DFT results

At the RPBE//rev-vdW-DF2 level, CH3CHOH on Ru(0001) with 1.9 chd nm⁻² preadsorbed (1.59 nm² cell, chd: 1,3-cyclohexadiene) (remark: the same calculation in rev-vdW-DF2 missed its lab check on clean surfaces; the clean surface's cell may differ in width) shows a change in E_ads with respect to the pristine surface (positive = less strongly bound) of 0.34 eV.

At the r2SCAN+rVV10//rev-vdW-DF2 level, H2O adsorbed on Mo(321) with a precoverage of 3.0 (CH3)3CN nm⁻² (supercell area of 1.67 nm²) (remark: the same calculation in rev-vdW-DF2 missed its lab check on clean surfaces; the layer rearranges into a lower form than its reference; the search may have missed a lower arrangement of the layer; the clean surface's cell may differ in width) shows a change in E_ads with respect to the pristine surface (positive = less strongly bound) of 0.09 eV.

According to optB88-vdW//rev-vdW-DF2, CH3O adsorbed on Ir(111) precovered with 1.9 (MeCp) per nm² (1.61 nm² cell) (remark: the same calculation in rev-vdW-DF2 missed its lab check on clean surfaces; the clean surface's cell may differ in width) has a change in E_ads with respect to the pristine surface (positive = less strongly bound) of -0.05 eV.

According to r2SCAN+rVV10//rev-vdW-DF2, Rh(acac)(CO)2* on Rh(111) with 11.4 Al per nm² preadsorbed (1.57 nm² cell, acac: acetylacetonate) (remark: the same calculation in rev-vdW-DF2 missed its lab check on clean surfaces; the surface itself rearranges; a bond is so stretched that an adsorbate may be little more than its pieces; it may split as it lands; the layer has a lower arrangement that the search missed; the search may have missed a lower arrangement of the layer; the slab's lower magnetic state isn't used; it binds differently on the clean surface) has a change in E_ads with respect to the pristine surface (positive = less strongly bound) of -0.70 eV.